Calculated properties

When the CaAuInGa (110) surface (Cmc2_1) (d_slab = 8.3 Å) is calculated with MS1, the E_vac − EF is 2.97 eV.
We ran MVS on the CrPd4 (110) surface (I4/m) (d_slab = 12.9 Å) (remark: not the ground state) and found that its E_vac − EF is 4.59 eV.